Relaxed structures from a DFT study of the aqueous oxidation of the Ge-Ge bond of GeH(GeH3)(OH)-GeH3 (a cluster model of germanium) by peracetic acid with HF; 3 further explicit waters, its parts already together, multistep oxidation

They can include metastable forms and fragments. Learned potentials proposed many of the starting structures.

The reactants' complex (2 C, 1 F, 3 Ge, 19 H and 7 O atoms, singlet), relaxed in B3LYP-D4 in a continuum of water:
32
pbc="F F F"
O 0.736 -0.73 -0.043
Ge 1.507 -0.966 1.675
Ge -0.351 -1.858 2.979
Ge 2.362 1.264 2.167
O -2.775 -1.517 -0.928
O -2.52 -0.62 0.157
C -2.052 0.585 -0.235
C -1.8 1.467 0.947
O -1.856 0.876 -1.399
F -0.474 -2.463 -1.27
O 0.57 -1.417 -3.504
O 1.817 0.509 -1.972
O 0.189 2.717 -1.905
H 0.238 -1.512 -0.512
H 2.621 -2.005 1.417
H -1.304 -0.722 3.381
H -1.104 -2.903 2.137
H 0.22 -2.525 4.244
H 3.267 1.181 3.41
H 1.189 2.218 2.444
H 3.176 1.774 0.964
H -1.858 -1.941 -1.081
H -2.248 1.066 1.863
H -2.19 2.471 0.729
H -0.71 1.542 1.084
H 1.24 -0.191 -0.768
H 0.123 -1.847 -2.733
H -0.151 -1.092 -4.065
H 1.3 1.351 -2.025
H 1.421 -0.085 -2.656
H 0.045 3.183 -2.742
H -0.629 2.192 -1.76

The products' complex (2 C, 1 F, 3 Ge, 19 H and 7 O atoms, singlet), relaxed in B3LYP-D4 in a continuum of water:
32
pbc="F F F"
O -0.584 -1.458 -1.946
Ge 1.026 -1.832 -1.227
Ge 2.725 -0.785 -2.625
Ge 2.265 -0.321 1.446
O 0.943 -1.08 0.439
O -0.435 2.044 1.067
C -0.373 2.111 -0.162
C 0.793 2.714 -0.888
O -1.31 1.648 -0.961
F -2.587 -2.111 -0.278
O -1.206 -1.762 1.653
O -2.087 0.521 2.567
O -3.358 0.407 0.04
H -1.334 -1.759 -1.375
H 1.107 -3.351 -0.962
H 3.959 -0.467 -1.765
H 3.111 -1.766 -3.746
H 2.155 0.508 -3.23
H 2.746 0.935 0.71
H 1.569 -0.011 2.776
H 3.385 -1.365 1.594
H -2.088 1.187 -0.483
H 1.437 3.267 -0.195
H 0.444 3.367 -1.701
H 1.372 1.895 -1.346
H -1.852 -1.96 0.815
H -0.311 -1.498 1.226
H -1.554 -0.921 2.095
H -1.492 1.149 2.082
H -2.034 0.752 3.507
H -3.155 -0.547 -0.138
H -3.276 0.488 1.009

The products' complex (2 C, 1 F, 3 Ge, 19 H and 7 O atoms, singlet), relaxed in B3LYP-D4 in a continuum of water:
32
pbc="F F F"
O 1.283 0.048 2.398
Ge -0.74 -1.049 1.351
Ge 0.895 -2.128 -0.092
Ge -1.69 2.06 1.765
O -1.146 0.618 0.78
O 0.998 1.114 -1.871
C -0.076 0.911 -2.432
C -0.217 0.742 -3.915
O -1.218 0.804 -1.776
F -2.301 -1.874 0.747
O 3.047 -2.001 3.047
O 1.88 1.937 0.598
O -2.959 -1.508 -1.916
H 1.567 0.754 1.754
H -1.005 -1.222 2.849
H 2.161 -1.269 -0.175
H 0.253 -2.297 -1.477
H 1.222 -3.504 0.513
H -0.761 2.161 2.983
H -1.539 3.236 0.793
H -3.15 1.802 2.169
H -1.11 0.798 -0.758
H -0.473 -0.31 -4.122
H -1.044 1.363 -4.291
H 0.72 0.998 -4.425
H 0.974 0.526 3.183
H 2.863 -2.713 2.416
H 2.436 -1.275 2.785
H 1.505 1.629 -0.26
H 2.824 2.072 0.427
H -2.78 -1.711 -0.976
H -2.42 -0.711 -2.072

An intermediate (2 C, 1 F, 3 Ge, 19 H and 7 O atoms, singlet), relaxed in B3LYP-D4 in a continuum of water:
32
pbc="F F F"
O -2.4 1.444 -0.938
Ge -0.281 0.661 -0.46
Ge 0.529 2.933 -0.819
Ge -0.985 -0.066 1.761
O 1.579 -0.227 -0.389
O 2.285 0.193 0.784
C 3.455 0.814 0.503
C 4.105 1.289 1.768
O 3.879 0.967 -0.622
F 1.641 -2.636 -0.407
O -0.68 -3.214 -1.788
O -4.096 -0.599 -0.747
O -2.768 -2.866 -0.044
H -3.058 0.691 -0.871
H -0.562 -0.241 -1.671
H 1.003 3.105 -2.275
H 1.704 3.221 0.133
H -0.608 3.931 -0.532
H -0.254 0.769 2.829
H -2.502 0.118 1.933
H -0.623 -1.552 1.957
H -0.741 -2.478 -2.417
H 5.179 1.06 1.725
H 3.986 2.383 1.813
H 3.65 0.84 2.66
H 1.624 -1.613 -0.377
H -1.994 -2.994 -0.648
H 0.16 -3.051 -1.309
H -3.609 -1.429 -0.501
H -2.701 2.112 -0.302
H -2.38 -2.762 0.839
H -4.54 -0.801 -1.584
